compound & system & functional & remark & result \\
\hline
initially bare amorphous HfO2 surface with O replaced by 2 F (2.5 per nm²) & recoil ejection of HfF from the surface, E_recoil = 17.18 eV applied to HfF as a whole along the outward surface normal, 2 Hf-O and 2 Hf-F surface bonds, Hf 1.83 Å below the topmost atom, 1.19 nm² cell, 0 K, single trajectory, desorbing fragment = kicked atoms and any ligands dragged along, minus those lost & r2SCAN molecular dynamics & a learned potential made the glass & m_sph of the departing fragment at t = 14.13 fs 0.00 Bohr magnetons; m_sph of the departing fragment at t = 28.4 fs 0.00 Bohr magnetons; m_sph of the departing fragment at t = 44.56 fs 0.00 Bohr magnetons; m_sph of the departing fragment at t = 66.74 fs 0.00 Bohr magnetons; m_sph of the departing fragment at t = 92.2 fs 0.00 Bohr magnetons; m_sph of the departing fragment at t = 120.94 fs 0.00 Bohr magnetons \\
rearranged form of amorphous SiO2 with OH, then modified (added HF: 0.7 per nm²) & recoil ejection of SiF(OH) from the surface, kick along the outward normal to the group SiF(OH) as a whole, which has 2 Si-O bonds to the surface and whose Si lies 2.58 Å below the highest atom, 1.45 nm² cell at 0 K, one trajectory after a recoil of 15.68 eV, the departing fragment being the kicked atoms with any ligands that hung on them, less any that have broken away & r2SCAN molecular dynamics & a learned potential made the glass & m_sph of the departing fragment at t = 7.88 fs 0.00 Bohr magnetons; m_sph of the departing fragment at t = 17.37 fs 0.00 Bohr magnetons; m_sph of the departing fragment at t = 29.22 fs 0.00 Bohr magnetons; m_sph of the departing fragment at t = 46.73 fs 0.00 Bohr magnetons; m_sph of the departing fragment at t = 75.65 fs 0.00 Bohr magnetons; m_sph of the departing fragment at t = 110.39 fs 0.00 Bohr magnetons \\